When near-interface Zn_Hf in an a-HfO$_{2}$/a-In$_{3}$GaZn$_{2}$O$_{8}$ stack (1.7 Å into the amorphous HfO2 from interface 2, at a site bonded to 6 O) is calculated with r²SCAN (remark: one site in one model; involves a charge at which the stack's own anions bond to each other; not converged with the cell's size; the same calculation in HSE06 missed its lab check), the (0/-2) charge transition level above the VBM of amorphous In$_{3}$GaZn$_{2}$O$_{8}$ is 0.72 eV.

When near-interface N_O in an a-Al$_{2}$O$_{3}$/a-In$_{3}$GaZn$_{2}$O$_{8}$ stack (6.9 Å into the amorphous In3GaZn2O8 from interface 1, at a site bonded to 1 Ga + 1 In + 2 Zn) is calculated with HISS (remark: one site in one model; a metastable level in HSE06; the same calculation in HSE06 missed its lab check), the (0/-1) charge transition level above the VBM of amorphous In$_{3}$GaZn$_{2}$O$_{8}$ is 1.60 eV.